monolayer PtS2 stacked on monolayer WSSe; r²SCAN+rVV10 with HSE06 band edges (remark: this method failed a lab check: barrier for holes); hole barrier from the bottom layer into the top layer 1.59 eV
WSTe on HfS2; r²SCAN+rVV10 with HSE06 band edges (remark: unreliable, as it has next to no gap; this method failed a lab check: barrier for holes); hole barrier from the bottom layer into the top layer -1.69 eV
monolayer MoTeS stacked on monolayer MoTe2; r²SCAN+rVV10 with HSE06 band edges (remark: this method failed a lab check: barrier for holes); hole barrier from the bottom layer into the top layer 1.01 eV
monolayer PtO2 stacked on monolayer PbFI; r²SCAN+rVV10 with HSE06 band edges (remark: this method failed a lab check: barrier for holes); hole barrier from the bottom layer into the top layer 1.29 eV
monolayer PtTeSe stacked on monolayer MoSTe; r²SCAN+rVV10 with HSE06 band edges (remark: unreliable, as it has next to no gap; this method failed a lab check: barrier for holes); hole barrier from the bottom layer into the top layer 0.670 eV
monolayer MgAl2S4 stacked on monolayer PtO2; r²SCAN+rVV10 with HSE06 band edges (remark: this method failed a lab check: barrier for holes); hole barrier from the bottom layer into the top layer -2.29 eV
MgPSe3 on ZrSSe; r²SCAN+rVV10 with HSE06 band edges (remark: this method failed a lab check: barrier for holes); hole barrier from the bottom layer into the top layer 0.309 eV
monolayer MoSeS stacked on monolayer PtSeTe; r²SCAN+rVV10 with HSE06 band edges (remark: this method failed a lab check: barrier for holes); hole barrier from the bottom layer into the top layer 1.31 eV
monolayer ZrS2 stacked on monolayer MoS2; r²SCAN+rVV10 with HSE06 band edges (remark: this method failed a lab check: barrier for holes); hole barrier from the bottom layer into the top layer 0.732 eV
monolayer ZrNCl stacked on monolayer GaS; r²SCAN+rVV10 with HSE06 band edges (remark: this method failed a lab check: barrier for holes); hole barrier from the bottom layer into the top layer 0.605 eV
WTeS on WSe2; r²SCAN+rVV10 with HSE06 band edges (remark: this method failed a lab check: barrier for holes); hole barrier from the bottom layer into the top layer 0.768 eV
monolayer WTeS stacked on monolayer Mo0.5W0.5Se2; r²SCAN+rVV10 with HSE06 band edges (remark: this method failed a lab check: barrier for holes); hole barrier from the bottom layer into the top layer 0.578 eV
In2Se3-tet on SiH; r²SCAN+rVV10 with HSE06 band edges (remark: this method failed a lab check: barrier for holes); hole barrier from the bottom layer into the top layer -0.0456 eV
monolayer Mo0.75W0.25Te2 stacked on monolayer MoSe2; r²SCAN+rVV10 with HSE06 band edges (remark: this method failed a lab check: barrier for holes); hole barrier from the bottom layer into the top layer -0.568 eV
SnS2 on GeS; r²SCAN+rVV10 with HSE06 band edges (remark: this method failed a lab check: barrier for holes); hole barrier from the bottom layer into the top layer 1.77 eV
monolayer ZrS2 stacked on monolayer PtS2; r²SCAN+rVV10 with HSE06 band edges (remark: this method failed a lab check: barrier for holes); hole barrier from the bottom layer into the top layer 0.0711 eV
monolayer ZrSeS stacked on monolayer ZrS2; r²SCAN+rVV10 with HSE06 band edges (remark: this method failed a lab check: barrier for holes); hole barrier from the bottom layer into the top layer -0.743 eV
In2Se3-oct on WSeS; r²SCAN+rVV10 with HSE06 band edges (remark: this method failed a lab check: barrier for holes); hole barrier from the bottom layer into the top layer 0.869 eV
monolayer HfSe2 stacked on monolayer Mo0.5W0.5Te2; r²SCAN+rVV10 with HSE06 band edges (remark: this method failed a lab check: barrier for holes); hole barrier from the bottom layer into the top layer 0.877 eV
monolayer ZrSe2 stacked on monolayer WS2; r²SCAN+rVV10 with HSE06 band edges (remark: this method failed a lab check: barrier for holes); hole barrier from the bottom layer into the top layer 0.117 eV
monolayer PtSSe stacked on monolayer PdS2; r²SCAN+rVV10 with HSE06 band edges (remark: this method failed a lab check: barrier for holes); hole barrier from the bottom layer into the top layer -0.224 eV
In2Se3-up on HfSeS; r²SCAN+rVV10 with HSE06 band edges (remark: this method failed a lab check: barrier for holes); hole barrier from the bottom layer into the top layer 0.750 eV
monolayer PtS2 stacked on monolayer MoTe2; r²SCAN+rVV10 with HSE06 band edges (remark: this method failed a lab check: barrier for holes); hole barrier from the bottom layer into the top layer 1.67 eV
In2Se3-up on GaS; r²SCAN+rVV10 with HSE06 band edges (remark: this method failed a lab check: barrier for holes); hole barrier from the bottom layer into the top layer 0.0340 eV
monolayer PtSTe stacked on monolayer PtTe2; r²SCAN+rVV10 with HSE06 band edges (remark: this method failed a lab check: barrier for holes); hole barrier from the bottom layer into the top layer 0.507 eV
monolayer WTeS stacked on monolayer MoSTe; r²SCAN+rVV10 with HSE06 band edges (remark: this method failed a lab check: barrier for holes); hole barrier from the bottom layer into the top layer 1.19 eV
monolayer ZnPS3 stacked on monolayer BiOI; r²SCAN+rVV10 with HSE06 band edges (remark: this method failed a lab check: barrier for holes); hole barrier from the bottom layer into the top layer 0.00617 eV
WTe2 on PtTe2; r²SCAN+rVV10 with HSE06 band edges (remark: this method failed a lab check: barrier for holes); hole barrier from the bottom layer into the top layer 0.266 eV
PtS2 on WS2; r²SCAN+rVV10 with HSE06 band edges (remark: this method failed a lab check: barrier for holes); hole barrier from the bottom layer into the top layer 1.03 eV
ZrS2 on WSSe; r²SCAN+rVV10 with HSE06 band edges (remark: this method failed a lab check: barrier for holes); hole barrier from the bottom layer into the top layer 1.71 eV
monolayer MoSSe stacked on monolayer PtS2; r²SCAN+rVV10 with HSE06 band edges (remark: this method failed a lab check: barrier for holes); hole barrier from the bottom layer into the top layer -1.24 eV
SnSe2 on PtSe2; r²SCAN+rVV10 with HSE06 band edges (remark: this method failed a lab check: barrier for holes); hole barrier from the bottom layer into the top layer 0.678 eV